Calculated properties

Si-Si bond cleavage in SiH(OSiH3)(SiH3)-SiH3 (a cluster model of the native oxide on silicon) by HF2⁻ in aqueous solution, with 3 extra explicit water molecules and 1 M etchant, via an associative route by r²SCAN-D4/SMD//B3LYP-D4 (remark: this method missed its lab check; no saddle was found, so a constrained structure stands in for it; in ωB97M-V/SMD it lies below a neighboring minimum, so is no barrier from that side) => ΔG_TS1 relative to the sum of the isolated reactants (Si–F bond making, T = 25 °C) 34.9 kJ/mol
ZrO2 in the antipolar Pbca structure, dual-substituted on the cation sublattice with 3.12% Zn and 3.12% W, fully relaxed Zr30ZnWO64 supercell, one special quasi-random structure by r²SCAN+rVV10 (remark: not checked against measurements) => shortest pseudocubic lattice parameter 5.024 Å, intermediate pseudo-cubic cell parameter 5.077 Å, longest cell edge in the pseudocubic setting 5.247 Å